{"compound": "CaMgAsI", "space_group": "Pmm2", "system": "(001) biaxial strain, ε = +1%", "method": "DFT (PBEsol)", "lattice constant a [Å]": 4.543, "lattice constant b [Å]": 4.756, "lattice constant c [Å]": 6.655, "density [g/cm³]": 3.074, "mean distance to the nearest neighbour [Å]": 2.727, "shortest distance from Ca to its first shell of neighbours [Å]": 2.790}